DFT results

[PBEsol] (11-20) RuAgCu2 surface (space group P3m1), 8.0 Å film: surface energy = 1.71 J/m²
[PET-OMat-S (machine-learned potential)] BaSrCdAs2 (space group Cmc21), (100) surface, 6.7 Å film: surface energy = 0.71 J/m²
[PBEsol] TiTaSn (space group I4/mmm), (001) surface, 21.9 Å film: surface energy = 0.98 J/m²
[HSE06] (11-20) Nb4NiInC2 surface (space group P-6m2), 4.7 Å film (remark: doubtful: it includes the strain energy of another functional's geometry): surface energy = 2.42 J/m²
[r²SCAN] (100) Ba2CuN2 surface (space group I4/mmm), 4.0 Å film: surface energy = 0.62 J/m²
[EAM (force field)] (110) Ag4CuAl3 surface (space group P2/m), 7.4 Å film (remark: doubtful: the cells may differ in a second way, such as a distortion that only some of them made, so their differences needn't come from the stated change): surface energy = 1.04 J/m²
[PET-MAD-S 1.6 (machine-learned potential)] (110) CuAuSn surface (space group F-43m), 6.4 Å film: surface energy = 0.87 J/m²
[PBEsol] (001) Zr2Ag4Zn3 surface (space group Fmmm), 6.7 Å film: surface energy = 1.34 J/m²